Calculated properties

Q: What does r²SCAN give for the HfTaAl₆(101) surface (P4/mmm)?
A: The E_vac − EF is 4.3 eV.

Q: What does RPBE give for the Ni₅Ir₄(301) surface (I4/mmm)?
A: The RPBE adsorption energy of H is -0.47 eV, the DFT-RPBE OH adsorption energy is 0.25 eV and the RPBE adsorption energy of H relative to that of OH is -0.73 eV.

Q: What does r²SCAN give for the NiP(010) surface (Pbca) (without spin polarization)?
A: The E_vac − EF is 5.2 eV.

Task: estimate the r²SCAN result for the Y₄Se₃S₂(101) surface (C2/m).
Answer: surface formation energy 0.5 J/m2

Task: estimate the r²SCAN result for the AgIn₂AsSe₂(001) surface (I4̄m2).
Answer: IP 5.3 eV

Q: What does PBEsol give for Cu₃Nb₂O₈ (P1̄)?
A: The density is 5.64 g/cm³ and the energy relative to competing phases is 65 meV per atom.

Task: estimate the the study of a defect (r2SCAN, against HSE06's band edges, with one trapped carrier's self-interaction removed) result for Ge_{Zn} in Zn₂GeSiP₄ (I4̄).
Answer: defect formation energy E_f (EF at midgap, most favorable chemical potentials) 0.98 eV and ΔHf of the defect at EF = E_VBM + Eg/2 on its energetically preferred site, in its most favorable growth limit 0.93 eV

Q: What does r²SCAN give for YZr₁₅Si₁₆ (Cm)?
A: The theoretical energy band gap is 0.0 eV.